Computed values

According to r²SCAN, CdIn2S2Se2 (F-43m, no. 216) has a density ρ of 5.35 g/cm^3, a signed distance to the hull of all other phases (positive above) of 24 meV per atom and a cohesive energy Ec of 3.16 eV/atom.

According to HSEsol, ordered AgAlTe0.5Se1.5 (C2, no. 5) has a magnetic moment per atom of 0.0 μB per atom.

According to r²SCAN, AsCuHfSi (P4/nmm, no. 129) (remark: −2.11 eV on another face) has an E_ads(Cl) from r2SCAN of -1.64 eV.

According to r²SCAN, a (021)-oriented surface of Co2Er2Fe (Cmce, no. 64) has a work function Φ of 2.9 eV.

According to HSE06 (on a learned potential's structures, which DFT didn't relax again where its forces were small, with any size correction from that potential's own relaxations, and in HSE06's lattice), AlBiO3 (Pcca, no. 54) (ion: Cu, by: interstitial, directions: 1) has an Em (Cu_i, lowest-barrier path, HSE06) of 0.715 eV.

At the r²SCAN+rVV10 level, C3Hf4N (R-3m, no. 166) shows a shear modulus of 205 GPa and a modulus of elasticity of 486 GPa.

At the r²SCAN level, ordered Mg0.5Zn0.5Se0.5S0.5 (P3m1, no. 156) shows a theoretical band gap of 2.6 eV.

According to r²SCAN+rVV10, CuPb24Sn7Te32 (R3m, no. 160) has a theoretical band gap of 0.0 eV.

According to HSE, Sn2Te5 (C2/m, no. 12) has a theoretical band gap of 0.8 eV.

According to HSE06+D3, wurtzite aluminium antimonide has a theoretical direct gap Eg^dir of 1.71 eV, a bandgap calculated with spin–orbit coupling (SOC) of 1.40 eV, a density ρ of 4.39 g/cm^3 and a signed distance to the hull of all other phases (positive above) of 9 meV per atom. In the lab, AlSb (F-43m) shows a smallest direct gap of 2.22 eV (single crystal, 300 K, p-type, electroreflectance) and a density of 4.18 g/cm³ (solid at its melting point). In the lab, AlSb (zincblende, F-43m) shows a band gap of 1.58 eV (300 K).

At the r²SCAN level, a neutral N vacancy in Zr4Pt2N (Fd-3m) (N-rich) shows a defect formation enthalpy ΔHf of 4.4 eV.

According to the study of doping limits (r²SCAN+rVV10, against HSE06's band edges), ordered Cd0.75Zn0.25Te (I-42m, no. 121) has a p-type Fermi-level pinning energy above the valence-band maximum of -0.34 eV, an n-type doping limit below the CBM of -0.09 eV and a lower of the n-type and p-type doping limits of -0.34 eV.

According to r²SCAN, RuSi3Zr3 (Pnma, no. 62) has a shear modulus of 94 GPa and a modulus of elasticity of 238 GPa.

At the r²SCAN level, Mo5Nb6Ru (Immm, no. 71) shows a density ρ of 9.53 g/cm^3, a signed distance to the hull of all other phases (positive above) of -7 meV per atom, a cohesive energy Ec of 6.28 eV/atom and a N(EF) of 0.55 per eV per atom.

According to r²SCAN, Ru3Ta (P63/mmc, no. 194) has a shear modulus of 92 GPa and a modulus of elasticity of 251 GPa.

According to r²SCAN, a (311)-oriented surface of Ir2NbTi (P4/mmm, no. 123) has a work function Φ of 4.1 eV.

At the G₀W₀@r²SCAN (with r²SCAN's spin-orbit coupling added) level, caesium aluminate (CsAlO2) (Fd-3m, no. 227) shows a theoretical G0W0+SOC direct band gap of 7.50 eV and a theoretical difference between the direct and fundamental band gaps (G0W0+SOC) of 0.00 eV.

According to the study of doping limits (r²SCAN, against HSE06's band edges), pyrochlore lutetium dititanate has an n-type doping limit below the CBM of 0.68 eV and a p-type Fermi-level pinning energy above the valence-band maximum of 1.61 eV.

According to r²SCAN, AgAsPt5 (P4/mmm, no. 123) has a volume of 16 Å^3/atom.

At the r²SCAN level, Ge3Hf5 (P63/mcm, no. 193) (non-spin-polarized) shows a density ρ of 12.15 g/cm^3, a cohesive energy Ec of 6.17 eV/atom and a N(EF) of 0.37 per eV per atom.

According to HSE, Ga2O8V3 (R-3m, no. 166) has a theoretical band gap of 1.1 eV.

At the r²SCAN+rVV10 level, MnPd5Si (P4/mmm, no. 123) shows a formation energy per atom of -0.5 eV/atom.

According to the study of doping limits (r²SCAN+rVV10, against HSE06's band edges), AlCdSSb (Cc, no. 9) has a p-type Fermi-level pinning energy above the valence-band maximum of 0.40 eV and an n-type doping limit below the CBM of 0.41 eV.

According to r²SCAN, the (110) surface of Sr16MnGe15O48 (Fm-3m) (remark: may be polar) has a surface formation energy of 1.5 J m-2.

At the r²SCAN level, a (101)-oriented surface of Cl4Rb2Se (P4/mmm, no. 123) shows a surface formation energy of 0.2 J m-2.

At the r²SCANh level, Al15CrO32Zn8 (R-3m, no. 166) shows a formation energy per atom of -2.9 eV/atom.

According to r²SCAN+U, SrCrF4 (I4/mcm) has a formation energy per atom of -3.5 eV/atom.

According to DD-r²SCANH with spin-orbit coupling, SrSiTeO6 (P312) has a theoretical band gap of 7.2 eV.

According to r²SCANh, Al2GeMgN4 (I-42m, no. 121) has a theoretical band gap of 4.8 eV.

At the r²SCAN level, AsLaP4 (P21/m, no. 11) shows a magnetic moment per atom of 0.0 μB per atom.

According to r²SCAN+rVV10, Ge4Se9 (Pca21, no. 29) has a formation energy per atom of -0.3 eV/atom.

At the r²SCAN level, the (10-11) surface of AlB2-type ZrB2 (P6/mmm) shows an adsorption energy of the undissociated H2O molecule with the r²SCAN meta-GGA of -0.85 eV.